Within transition-state theory on rev-vdW-DF2//r2SCAN+rVV10 (no better than guessing on published processes), the initial uptake of PH3 with no inhibitor on Ge(100)-(2×1):H with one H per dimer atom versus amorphous SiO2 with 4.1 OH nm⁻² (precursor partial pressure 10 Pa) (remark: this method missed its lab check on sticking probabilities; first steps on ideal surfaces, not a film's selectivity; one patch of a glass that a learned potential made; the limits are for a further step that takes 1 s or no time; the slab has a lower form; this approach missed its lab check on selectivity) is found to have a lower limit of the log10 uptake rate ratio (H-terminated Ge/SiO2) at 400 °C of 1.6, a lower limit of the log10 uptake rate ratio (H-terminated Ge/SiO2) at 500 °C of 1.4, a lower limit of the log10 uptake rate ratio (H-terminated Ge/SiO2) at 600 °C of 1.2, an upper bound on log₁₀[r_uptake(H-terminated Ge)/r_uptake(SiO2)] at T = 400 °C of 10.3, an upper bound on log₁₀[r_uptake(H-terminated Ge)/r_uptake(SiO2)] at T = 500 °C of 9.1 and an upper bound on log₁₀[r_uptake(H-terminated Ge)/r_uptake(SiO2)] at T = 600 °C of 8.2.